Au4PtBa [Cmmm] (under an applied pressure of 1 GPa) was studied in SCAN+rVV10, where its density of states N(E) averaged over approximately E_F ± 0.2 eV equals 0.272 states/eV per atom.
BeRb2Cs2AsP [R3m] ((0001) in-plane biaxial strain of +1.5%) was studied in HSE06, where its calculated band gap E_g equals 1.36 eV.
Within r2SCAN+SOC, AgSc2Mg [Fm-3m] is found to have a formation energy per atom of -0.13 eV/atom.
CuRh [P4/nmm] was studied in LAK, where its density of states N(E) averaged over approximately E_F ± 0.2 eV equals 0.961 states/eV per atom and its mean Fermi velocity ⟨v_F⟩ equals 2.924 10⁵ m/s.
ZrTe2S6 [C2/m] was studied in vdW-DF2, where its calculated band gap E_g equals 0.99 eV.
Within rVV10, In3Pd2Cu [P4/mmm] is found to have a density of states N(E) averaged over approximately E_F ± 0.2 eV of 0.327 states/eV per atom.
Within LDA (VWN), Rh3Si [P4/mmm] is found to have a magnetization M of 0.00 μB per atom.
Within r2SCAN+SOC, Cd3Ir2Fe [P4/mmm] (remark: not the ground state) is found to have a magnetization M of 0.55 μB per atom.
BiIn2LaTe3S [Pm] was studied in r2SCAN, where its avg. distance from Te to its 6 NNs equals 3.381 angstrom and its avg. distance from S to its 6 NNs equals 3.058 angstrom.
ZnRh2Ba2 [Immm] was studied in HSE03, where its density of states N(E) averaged over approximately E_F ± 0.2 eV equals 0.344 states/eV per atom.
Hg3Pb4S6Se [R3m] (under an applied pressure of 1 GPa) was studied in PET-OMat-S (machine-learned potential), where its volume per atom equals 31.6 Å³ per atom.
Al2Pt3La [P6/mmm] (sheared by +4.5% between the [0001] and [11-20] axes) was studied in LDA, where its calculated band gap E_g equals 0.00 eV.
Hf3NbC4 [Cmmm] was studied in MACE-MPA-0 (machine-learned potential), where its shear modulus (VRH average) equals 201.1 GPa, its E_VRH equals 491.8 GPa, its Poisson's ratio from the Hill-averaged bulk and shear moduli equals 0.223, its longitudinal wave velocity of the polycrystalline aggregate equals 7.008 km/s, its shear sound speed (polycrystalline) equals 4.186 km/s and its elastic Debye temperature θ_D equals 598.6 K.
Within r2SCAN+rVV10, 3R-MoS2 [R3m] (+1% strain applied along the [0001] axis) is found to have an E_strain of 0.102 meV per atom and an applied uniaxial stress (σ > 0 for tension) of 0.413 GPa.
Li2PdAl [F-43m] was studied in PBEsol, where its B_0 equals 75 GPa.
Within HSE06, PbFe2Ba3O9 [P-3m1] (remark: not the ground state) is found to have a volume per atom of 13.3 Å³ per atom.